La3YO6 (P3m1), Cl substituting for O (site 3 of 6), 1 in 18 by DFT (LDA) -> theoretical widest gap in the density of states around E_F 3.353 eV, theoretical energy gap between occupied and unoccupied states 0.000 eV
Ga2AlAs3 (Imm2), (010) surface, 12.2 Å film by PBE0@PBE -> theoretical VBM–CBM gap 2.28 eV